First-principles data

| crystal | symmetry | method | result | experiment |
|---|---|---|---|---|
| rock-salt silver monobromide | Fm-3m | hybrid DFT (HSE06) | calculated E<sub>g</sub>^dir 3.87 eV; calculated E<sub>g</sub>^SOC 1.91 eV | band gap = 2.68 eV; AgBr (phase not stated): smallest direct gap = 4.44 eV (4.2 K, exciton peak plus binding energy, optical absorption) |
| diarsenic triselenide | R-3m | hybrid DFT (HSE06) | calculated E<sub>g</sub>^dir 0.86 eV | As2Se3 (phase not stated): smallest direct gap = 2.0 eV (single crystal, 300 K, optical absorption) |
| NiBi<sub>6</sub>Sr<sub>5</sub>O<sub>12</sub>Cl<sub>6</sub> | Amm2 | hybrid DFT (HSE06) | calculated E<sub>g</sub>^dir 3.46 eV | - |
| W<sub>2</sub>SrO<sub>7</sub> | P1 | DFT (r2SCAN) | calculated E<sub>g</sub>^dir 2.10 eV | - |
| YKO<sub>2</sub> | R-3m | hybrid DFT (HSE06) | calculated E<sub>g</sub>^dir 5.87 eV | - |
| CuSi<sub>2</sub>N<sub>3</sub> | Imm2 | hybrid DFT (HSE06) | calculated E<sub>g</sub>^dir 3.40 eV | - |
| CON<sub>2</sub>S<sub>2</sub> | C2/c | HSE06+D3 | calculated E<sub>g</sub>^dir 2.43 eV; volumetric mass density 2.01 g/cm³; decomposition energy ΔE<sub>d</sub> (compound minus competing phases) 427 meV/atom | - |
| ScCoTe | F-43m | hybrid DFT (HSE06) | calculated E<sub>g</sub>^dir 1.71 eV | - |